{"compound": "RuTi2NbN4", "space_group": "R3m", "method": "r²SCAN", "enthalpy of formation [eV per atom]": -1.2}
{"compound": "CrPtF6", "space_group": "P-1", "system": "keeping the CuPtF6 lattice", "method": "HISS", "calculated band gap Eg [eV]": 3.7}
{"compound": "cobalt mononitride (CoN)", "space_group": "P6_3mc", "method": "PBEsol+DMFT", "max. long-lived d moment (PM state) [μ_B]": 0.302, "largest instantaneous d-electron local moment [μ_B]": 1.643, "quasiparticle mass renormalization": 1.484}
{"compound": "Cs2Ag2ZrSe4", "space_group": "C222", "system": "C222 order with 100% unlike pairs", "method": "r²SCAN", "length of lattice vector a [Å]": 6.334, "length of lattice vector b [Å]": 14.53, "c [Å]": 6.321, "D_calc [g cm⁻³]": 5.074, "mean nearest-neighbour distance [Å]": 2.846}
{"compound": "FeMg2Al3Ga3", "space_group": "P-62m", "method": "GGA-PBEsol", "volume per atom [Å3/atom]": 17}
{"compound": "Y2Rh4In3", "space_group": "P-3m1", "method": "GGA-PBEsol", "D_calc [g cm⁻³]": 9.472, "mean nearest-neighbour distance [Å]": 2.783, "length of lattice vector a [Å]": 4.634, "c [Å]": 8.803, "average distance from the Rh site to the atoms in its nearest-neighbour shell [Å]": 2.922}
{"compound": "Mn6PtAl", "space_group": "Pm-3", "method": "r²SCAN", "enthalpy of formation [eV per atom]": -0.1}
{"compound": "KAgO2", "space_group": "C2/m", "method": "MGGAC", "hole eff. mass (directional harmonic avg.) [mₑ]": 1.819}
{"compound": "SrMgAg5", "space_group": "I-4m2", "system": "+0.5% biaxial strain in the (001) plane", "method": "r²SCAN", "average DOS within approximately ±0.2 eV of the Fermi level [states/eV per atom]": 0.365, "strain energy Es [meV atom⁻¹]": 0.387, "mean biaxial stress (tension positive) [GPa]": 0.623}
{"compound": "Fr4ZnP2", "space_group": "R-3m", "system": "keeping the Fr4CdP2 lattice", "method": "GGA-PBEsol", "C33 [GPa]": 22.98, "C44 [GPa]": 4.92, "Voigt-Reuss-Hill Poisson ratio ν_VRH": 0.271, "aggregate compressional wave velocity VP [km s⁻¹]": 1.891, "polycrystalline shear wave velocity [km s⁻¹]": 1.060, "elastic Debye temperature θD [K]": 98.73}
{"compound": "La2Sb2Te3", "space_group": "R-3m", "method": "r2SCAN+rVV10", "remark": "doubtful", "volume per atom [Å3/atom]": 33}
{"compound": "ordered Sn0.375Ge0.625", "space_group": "R3m", "method": "GGA-PBEsol", "average DOS within approximately ±0.2 eV of the Fermi level [states/eV per atom]": 0.125}
{"compound": "V2MoCrN4", "space_group": "P-6m2", "method": "SevenNet-l3i5 (machine-learned potential)", "remark": "without LO-TO splitting", "ω_max(Γ) [cm^-1]": 809}
{"compound": "GeSn11", "space_group": "P31m", "method": "PET-OMat-S (machine-learned potential)", "volume per atom [Å3/atom]": 36}
{"compound": "In3Ga4P4As3", "space_group": "R3m", "system": "ε_biax = -4.5% in the (0001) plane", "method": "HSE06", "length of lattice vector a [Å]": 3.888, "c [Å]": 71.30, "D_calc [g cm⁻³]": 5.189, "mean nearest-neighbour distance [Å]": 2.410, "shortest Ga–neighbor distance in the first coordination shell [Å]": 2.351, "maximum distance from Ga to its first-shell neighbors [Å]": 2.449}
{"compound": "Li4PbP2", "space_group": "R-3m", "method": "LDA", "remark": "doubtful: it includes the strain energy of another functional's geometry", "enthalpy of formation [eV per atom]": -0.4}